Simulation summary

compound & theory & remark & E$_{TS}$ − E$_{IS}$, with the reactants adsorbed separately as the initial state [eV] \\
\hline
MoHO$_2$Br* + H* → MoO$_2$Br* + H$_2$* step on the (110) surface of Mo & optB88-vdW//rev-vdW-DF2 & the same calculation in rev-vdW-DF2 missed its lab check & 1.17 \\
CHC* + O* → C2* + OH* step on the (211) surface of Ir & r2SCAN+rVV10//rev-vdW-DF2 & the same calculation in rev-vdW-DF2 missed its lab check & 2.34 \\
elementary step cyclo[CCH$_2$CH$_2$CH(O)CHCH$_2$CH$_2$CH]* + O* -> cyclo[CCH(O)CH$_2$CH$_2$CCHCH$_2$CH$_2$]* + OH* on the Rh(111) surface & RPBE//rev-vdW-DF2 & - & 1.22 \\
the reaction cyclo[C(C(C)(CH3))CCC(CH)CHCH]* + O* → cyclo[C(C(C)(CH3))CCC(C)CHCH]* + OH* on Ru(0001) & r2SCAN+rVV10//rev-vdW-DF2 & the same calculation in rev-vdW-DF2 missed its lab check & 1.84 \\
AlH(CH$_3$)$_2$Cl(ads) + TiCl$_3$(ads) → Ti(CH$_3$)Cl$_3$(ads) + AlH(CH$_3$)Cl(ads) on Al-terminated γ-TiAl(110) & optB88-vdW//rev-vdW-DF2 & the same calculation in rev-vdW-DF2 missed its lab check; a bond is so stretched that an adsorbate may be little more than its pieces & 0.56 \\
CH$_3$NC(CH$_3$)NC* + O* → CH$_2$NC(CH$_3$)NC* + OH* step on the (111) surface of Ni & r2SCAN+rVV10//rev-vdW-DF2 & the same calculation in rev-vdW-DF2 missed its lab check & 1.11 \\
step in which adsorbed TaCl$_5$ and adsorbed AlH$_2$ react to give adsorbed TaCl$_4$ and adsorbed AlH$_2$Cl on Al-terminated Al$_3$Ta(110) & rev-vdW-DF2 & this method missed its lab check & 0.09 \\
the reaction W(CH3)2* + H* → W(CH3)* + CH4* on W(110) & r2SCAN+rVV10//rev-vdW-DF2 & the same calculation in rev-vdW-DF2 missed its lab check & 2.20 \\
the reaction Ta(CH3)2NCl2* + H* → Ta(CH3)NCl2* + CH4* on N-terminated ε-TaN(10-11) & RPBE//rev-vdW-DF2 & a lower path, on which other bonds change too, may exist; a much lower path may exist & 1.70 \\
the reaction CHCHCHCHCHO* + O* → CHCHCHCCHO* + OH* on Cu(111) & rev-vdW-DF2 & this method missed its lab check & 0.93 \\
Langmuir–Hinshelwood step H* + TiBr$_4$* → TiBr$_3$* + HBr* over silicon-terminated C49-TiSi$_2$(021) (a < c < b cell) & r2SCAN+rVV10//rev-vdW-DF2 & the same calculation in rev-vdW-DF2 missed its lab check; probably too high; only an estimate, as no saddle converged & 0.76 \\
TiF4* + AlCl3* -> AlCl3F* + TiF3* on Al-terminated Al3Ti (110) & r2SCAN+rVV10//rev-vdW-DF2 & the same calculation in rev-vdW-DF2 missed its lab check & 1.03 \\